Calculated properties

Compound	Space group	Theory	Magnetic moment [μB/atom]
Hf4MnSb2	I4/mcm	r2SCAN	0.00